First-principles data

Q: What does DFT (r2SCAN) give for C_O-H complex near the a-Al2O3/a-InGa3Zn2O8 interface (1.8 Å into the amorphous InGa3Zn2O8 from interface 1) (remark: one site in one model; one charge is only metastable; the glass itself may hold the carrier; includes a wider rearrangement of the stack; the same calculation in HSE06 missed its lab check)?
A: The (0/-1) charge transition level above the a-InGa3Zn2O8 VBM is 1.73 eV.